As measured, unstrained Fe0.5Ni0.5 (alloy, Fm-3m) has an ordered moment of 2.6 μB (for Fe, neutron diffraction and magnetometry).
Q: What does PBEsol give for L10 NiFe (space group P4/mmm) (-0.75% biaxial strain in the (001) plane)?
A: The D(E) averaged from about 0.2 eV below to about 0.2 eV above E_F is 0.631 states/eV per atom, the average Fermi velocity is 4.629 10⁵ m/s, the spin polarisation in the vicinity of the Fermi level is -27.83 %, the largest local magnetic moment (spin contribution) is 2.534 Bohr magnetons, the total energy per atom referenced to zero strain is 1.386 meV atom⁻¹ and the average in-plane stress (σ_xx + σ_yy)/2 (tensile > 0) is -2.103 GPa.

Task: estimate the LDA result for CoGe₂ (space group Cmce, no. 64).
Answer: atomic volume 13.8 Å^3/atom

Q: What does rigid-ion Morse (force field) give for GeTi₃O₈ (space group C2/m, no. 12)?
A: The Hill-averaged shear modulus G_H is 138.7 GPa, the Young's modulus (Voigt–Reuss–Hill average) is 348.8 GPa, the Poisson's ratio (Hill) is 0.257, the polycrystalline longitudinal sound velocity is 9.528 km/s, the polycrystalline transverse sound velocity is 5.448 km/s and the elastic Debye temperature θ_D is 831.2 K.

Q: What does SevenNet-l3i5 (machine-learned potential) give for HgCuAgI₄ (space group P222, no. 16) (biaxially strained by +2.4% in the (100) plane, cell otherwise fixed)?
A: The lowest optical phonon frequency at Γ (imaginary shown as negative) is 28.52 1/cm.

Task: estimate the PBE result for SnSi₂ (space group Imm2, no. 44) (under +1.12% shear between [010] and [001]).
Answer: mean nearest-neighbour distance 2.454 Å, d_min(Sn–first shell) 2.597 Å and distance from tin to the furthest atom in its first coordination sphere 2.634 Å

Q: What does HSE06@PBE give for Hf3Zr2Se10 (space group P-3m1) (+1% biaxial strain in the (0001) plane)?
A: The computed minimum direct band gap is 1.951 eV.

Task: estimate the LAK result for YSe (space group Fm3̄m, no. 225) (with the lattice vectors of YTe).
Answer: D(E) averaged from about 0.2 eV below to about 0.2 eV above E_F 0.698 states/eV per atom and average Fermi velocity 6.472 10⁵ m/s

Task: estimate the PBEsol result for Ti₃HfN₂ (space group Pmn2₁, no. 31) (+1.2% equibiaxial strain in (001)).
Answer: D(E) averaged from about 0.4 eV below to about 0.4 eV above E_F 0.520 states/eV per atom, total energy per atom referenced to zero strain 3.832 meV atom⁻¹ and average in-plane stress (σ_xx + σ_yy)/2 (tensile > 0) 4.074 GPa